Computed values

Compound, Space group, System, Method, Energy relative to the Cm order with 64% unlike pairs [meV/atom]
PbCd3Se2S2, P1, "P1 ordering, 50% unlike pairs", SevenNet-l3i5 (machine-learned potential), 12.25